First-principles data

Q: What does PET-MAD-S 1.6 (machine-learned potential) give for MgZnO2 (space group Pmc21) (+0.8% uniaxial strain along [100])?
A: The strain energy is 0.288 meV atom⁻¹ and the σ (uniaxial, tension positive) is 0.984 GPa.

Task: estimate the PBE result for manganese(II) telluride (MnTe) (space group P6_3/mmc) (-1.2% biaxial strain in the (0001) plane) (remark: doubtful: it relaxed to a cell whose proportions differ from the given one's by over 8%).
Answer: strain energy 1.359 meV atom⁻¹ and mean in-plane stress (negative in compression) -0.732 GPa

Q: What does PBEsol give for K3TaNb2O9 (space group P4mm) (+3% uniaxial strain along [110], other dimensions held) (remark: doubtful)?
A: The strain energy is 11.11 meV atom⁻¹.

Task: estimate the rev-vdW-DF2 result for hexagonal boron nitride (+3% biaxial strain in the (0001) plane).
Answer: strain energy 49.74 meV atom⁻¹ and mean in-plane stress (negative in compression) 27.96 GPa

Task: estimate the PBE result for GeSiO4 (space group P21/c) (-1% uniaxial strain along [100]).
Answer: strain energy 0.866 meV atom⁻¹ and σ (uniaxial, tension positive) -3.157 GPa

Task: estimate the rev-vdW-DF2 result for PbZnS2 (space group R-3m) (-1.5% biaxial strain in the (0001) plane).
Answer: strain energy 3.183 meV atom⁻¹ and mean in-plane stress (negative in compression) -1.307 GPa

Task: estimate the PET-OMat-S (machine-learned potential) result for PtNi3Ge2Si2 (space group Pm) (-1.5% uniaxial strain along [001]).
Answer: strain energy 0.811 meV atom⁻¹ and σ (uniaxial, tension positive) -1.325 GPa

Task: estimate the MACE-MPA-0 (machine-learned potential) result for a nanosheet of copper(II) oxide (CuO) (+2.4% uniaxial strain in its plane, at right angles to a shortest lattice vector) (remark: doubtful).
Answer: strain energy 4.782 meV atom⁻¹ and uniaxial stress (tension positive) 1.646 N/m

Task: estimate the r²SCAN result for IrCo2NiAl4 (space group Pmmm) (-2.25% biaxial strain in the (001) plane, other dimensions held) (remark: doubtful).
Answer: strain energy 18.17 meV atom⁻¹ and mean in-plane stress (negative in compression) -11.21 GPa

Task: estimate the MACE-MPA-0 (machine-learned potential) result for zinc-blende aluminium phosphide (+0.8% biaxial strain in the (110) plane).
Answer: strain energy 1.522 meV atom⁻¹ and mean in-plane stress (negative in compression) 1.472 GPa

Q: What does LDA give for a nanosheet of GeTaVS6 (+1.5% uniaxial strain in its plane, at right angles to a shortest lattice vector)?
A: The strain energy is 1.695 meV atom⁻¹ and the uniaxial stress (tension positive) is 1.075 N/m.

Task: estimate the r²SCAN result for Sr3HfTi2O9 (space group P4/mmm) (+1.6% biaxial strain in the (110) plane, other dimensions held).
Answer: strain energy 8.090 meV atom⁻¹ and mean in-plane stress (negative in compression) 6.542 GPa

Q: What does PBE give for disodium oxide (Na2O) (space group Pnma) (+3% uniaxial strain along [100])?
A: The strain energy is 2.837 meV atom⁻¹ and the σ (uniaxial, tension positive) is 2.188 GPa.

Q: What does PET-OMat-S (machine-learned potential) give for ordered Sn0.5Ge0.5Se (space group R-3m) (+3.6% shear strain between [11-20] and [1-100])?
A: The strain energy is 3.010 meV atom⁻¹ and the shear component of the stress tensor is 1.067 GPa.

Task: estimate the r²SCAN result for marcasite-type osmium diphosphide (+0.8% uniaxial strain along [010]).
Answer: strain energy 1.611 meV atom⁻¹ and σ (uniaxial, tension positive) 4.268 GPa

Task: estimate the MACE-MPA-0 (machine-learned potential) result for Zr5CN4 (space group C2/m) (+2% biaxial strain in the (100) plane).
Answer: strain energy 14.36 meV atom⁻¹ and mean in-plane stress (negative in compression) 8.996 GPa